NpHgNaBr₆ (P312) / r2SCAN+U / first-neighbor distance r(Hg–Br): 2.85 angstrom / first-neighbor distance r(Np–Br): 2.91 angstrom / first-neighbor distance r(Na–Br): 2.93 angstrom